Crystal	Space group	System	Method	Remark	Result
ZrCuSiAs	P4/nmm	(001) surface	RPBE	-	adsorption energy of H by RPBE -0.40 eV; adsorption energy of N by RPBE 0.78 eV; adsorption energy of H less that of N by RPBE -1.18 eV
tetragonal Fe2ErSi2 (001)	I4/mmm, tetragonal	-	RPBE	relaxed again to a c axis 8% shorter than its try's	adsorption energy of H by RPBE -0.19 eV; adsorption energy of N by RPBE 0.15 eV; adsorption energy of H less that of N by RPBE -0.34 eV
monoclinic Sn9Cu6Rh14 (001)	C2/m, monoclinic	-	RPBE	-	adsorption energy of H by RPBE -0.24 eV; adsorption energy of C by RPBE 3.13 eV; adsorption energy of H less that of C by RPBE -3.37 eV
L12 GaPt3 (111)	Pm-3m, cubic	-	RPBE	-	adsorption energy of H by RPBE -0.51 eV; adsorption energy of S by RPBE -1.32 eV; adsorption energy of H less that of S by RPBE 0.81 eV
trigonal Sn2Ga2Pd3Mg2 (0001)	P3m1, trigonal	-	RPBE	relaxed again to a volume 11% larger than its try's	adsorption energy of H by RPBE 0.33 eV; adsorption energy of CO by RPBE -0.34 eV; adsorption energy of H less that of CO by RPBE 0.68 eV
MnFeCo4Ge2	R-3m	(11-20) surface	RPBE	-	adsorption energy of H by RPBE -0.67 eV; adsorption energy of N by RPBE -0.51 eV; adsorption energy of H less that of N by RPBE -0.16 eV
tetragonal NiAcBC (001)	P4/nmm, tetragonal	-	RPBE	-	adsorption energy of H by RPBE -0.20 eV
orthorhombic SnInPt2La2Ge2 (001)	Immm, orthorhombic	-	RPBE	-	adsorption energy of H by RPBE -0.10 eV; adsorption energy of CH3 by RPBE 0.93 eV; adsorption energy of H less that of CH3 by RPBE -1.02 eV
tetragonal W2TbSi2C (001)	P4/mmm, tetragonal	-	RPBE	-	adsorption energy of H by RPBE -0.38 eV; adsorption energy of N by RPBE -0.70 eV; adsorption energy of H less that of N by RPBE 0.32 eV
TaRhSb	Pnma	(100) surface	RPBE	-	adsorption energy of H by RPBE -0.19 eV; adsorption energy of CH3 by RPBE 0.42 eV; adsorption energy of H less that of CH3 by RPBE -0.60 eV
Ti3As4Se2S4	P-3m1	(0001) surface	RPBE	-	adsorption energy of H by RPBE 0.25 eV
orthorhombic IrLaSb (101)	Pnma, orthorhombic	-	RPBE	-	adsorption energy of H by RPBE -0.46 eV; adsorption energy of CH3 by RPBE 0.82 eV; adsorption energy of H less that of CH3 by RPBE -1.28 eV
tetragonal Rh5Te (001)	P4/nmm, tetragonal	-	RPBE	-	adsorption energy of H by RPBE 0.11 eV; adsorption energy of CO by RPBE -0.02 eV; adsorption energy of H less that of CO by RPBE 0.13 eV
cubic InNi4Tm (100)	F-43m, cubic	-	RPBE	-	adsorption energy of H by RPBE -0.49 eV; adsorption energy of N by RPBE -0.09 eV; adsorption energy of H less that of N by RPBE -0.40 eV
tetragonal Nb5Sb4 (110)	I4/m, tetragonal	-	RPBE	-	adsorption energy of H by RPBE 0.18 eV
orthorhombic RhMgSi (101)	Pnma, orthorhombic	-	RPBE	-	adsorption energy of H by RPBE -0.39 eV; adsorption energy of CO by RPBE -1.27 eV; adsorption energy of H less that of CO by RPBE 0.88 eV
cubic RhMgSb (111)	F-43m, cubic	-	RPBE	-	adsorption energy of H by RPBE -0.41 eV; adsorption energy of CO by RPBE -1.69 eV; adsorption energy of H less that of CO by RPBE 1.28 eV
trigonal GaIn2Ni2 (0001)	P-3m1, trigonal	-	RPBE	-	adsorption energy of H by RPBE 0.05 eV; adsorption energy of CO by RPBE -0.62 eV; adsorption energy of H less that of CO by RPBE 0.67 eV
TiSnSb	Pnma	(101) surface	RPBE	-	adsorption energy of H by RPBE -0.25 eV
orthorhombic Al2Ba3Si2 (001)	Immm, orthorhombic	-	RPBE	-	adsorption energy of H by RPBE 0.03 eV
orthorhombic Pd2Ta (010)	Immm, orthorhombic	-	RPBE	-	adsorption energy of H by RPBE -0.46 eV; adsorption energy of CO by RPBE -1.23 eV; adsorption energy of H less that of CO by RPBE 0.77 eV
monoclinic UPaAs4 (001)	P21/m, monoclinic	-	RPBE	-	adsorption energy of H by RPBE 0.31 eV; adsorption energy of CO by RPBE -0.55 eV; adsorption energy of H less that of CO by RPBE 0.86 eV
orthorhombic GaNi2La2Ge3 (113)	Amm2, orthorhombic	-	RPBE	-	adsorption energy of H by RPBE -0.24 eV
tetragonal RhCaSi (001)	P4/nmm, tetragonal	-	RPBE	-	adsorption energy of H by RPBE -0.15 eV; adsorption energy of O by RPBE -1.88 eV; adsorption energy of H less that of O by RPBE 1.73 eV
orthorhombic Ru5Y2B4 (010)	Fmmm, orthorhombic	-	RPBE	-	adsorption energy of H by RPBE -0.96 eV; adsorption energy of O by RPBE -2.20 eV; adsorption energy of H less that of O by RPBE 1.24 eV
HfTiN2	I41/amd	(001) surface	RPBE	-	adsorption energy of H by RPBE -0.24 eV
rhombohedral Zn3Au5MnMg (0001)	R3m, rhombohedral	-	RPBE	-	adsorption energy of H by RPBE 0.29 eV; adsorption energy of CO by RPBE -0.12 eV; adsorption energy of H less that of CO by RPBE 0.41 eV
UIr3	Pm-3m	(111) surface	RPBE	-	adsorption energy of H by RPBE -0.44 eV; adsorption energy of CO by RPBE -1.55 eV; adsorption energy of H less that of CO by RPBE 1.11 eV
cubic GaRu2Ge (110)	Fm-3m, cubic	-	RPBE	-	adsorption energy of H by RPBE -0.20 eV; adsorption energy of CH3 by RPBE 0.93 eV; adsorption energy of H less that of CH3 by RPBE -1.13 eV
hexagonal PbPt (10-10)	P63/mmc, hexagonal	-	RPBE	-	adsorption energy of H by RPBE -0.43 eV; adsorption energy of CO by RPBE -1.20 eV; adsorption energy of H less that of CO by RPBE 0.77 eV
tetragonal NiNdSi (112)	I41md, tetragonal	-	RPBE	-	adsorption energy of H by RPBE -0.67 eV; adsorption energy of N by RPBE -0.78 eV; adsorption energy of H less that of N by RPBE 0.10 eV
Ta3Ir2Pd7	C2/m	(001) surface	RPBE	-	adsorption energy of H by RPBE -0.17 eV; adsorption energy of OH by RPBE -0.90 eV; adsorption energy of H less that of OH by RPBE 0.73 eV